Calculations on Y2IrGeSi (C2/m) with r2SCAN yield a 4d orbital population per Y atom (occupied states) of 2.1, an E_F-referenced center of mass of the occupied Y 4d partial DOS of -2.48 eV, a 5d orbital population per Ir atom (occupied states) of 8.1, an E_F-referenced center of mass of the occupied Ir 5d partial DOS of -3.35 eV, a 4s orbital population per Ge atom (occupied states) of 1.3 and an E_F-referenced center of mass of the occupied Ge 4s partial DOS of -8.88 eV.